Computed values

HSEsol run on ordered W0.5Mo0.5O3 [No. 129], neutral tungsten-on-molybdenum antisite defect (W_Mo), simulation box of 32 atoms finished: computed largest energy gap near the Fermi level = 1.171 eV, computed highest occupied to lowest unoccupied eigenvalue gap = 1.171 eV
HSE06 hybrid DFT run on Ge5Si7 [No. 156], neutral germanium-on-silicon antisite defect (Ge_Si) (site 1 of 7), simulation box of 36 atoms finished: computed largest energy gap near the Fermi level = 0.939 eV, computed highest occupied to lowest unoccupied eigenvalue gap = 0.939 eV